DFT results

Within LAK with a full core hole on r2SCAN geometries, an O atom (neighbours Ga at 1.82 Å (which has 4 O), Ga at 1.85 Å (4 O), Ga at 1.91 Å (4 O); 2.44 Å from the defect) at an O vacancy (charge +2; the missing O was bonded to 3 Ga; nearest metals Ga at 2.1 Å, Ga at 2.4 Å, Ga at 3.0 Å, Ga at 3.1 Å and Ga at 3.6 Å) in In-Ga-O in the amorphous phase (In:Ga at. ratio 1:5) (1 eV broadening, energy scale calibrated to ZnO's measured peak) (remark: not checked against measurements; a learned potential made the glass; includes a lasting rearrangement of the glass) is found to have an oxygen K-edge photoabsorption cross section at peak 1 of 2 of 1.06 Mb and an O K-edge XANES peak height (absolute cross section, 2nd of 2 peaks) of 1.04 Mb.